Calculated properties

formula; space group; case; theory; result
Ag3AuS2; R-3m, No. 166; -; LDA; theoretical E_g (direct) 1.482 eV
TiIrAgCu; F-43m; -; HSE06; theoretical band gap 0.0 eV
Si5C; Imm2, No. 44; at 4.5 GPa; HSE06; V/N 16 Å3/atom
MgY3C; Pm-3m; +3% uniaxial strain along [110]; HISS+SOC; wavenumber of the lowest-lying optical phonon at the Brillouin zone centre (negative if imaginary) 99.10 1/cm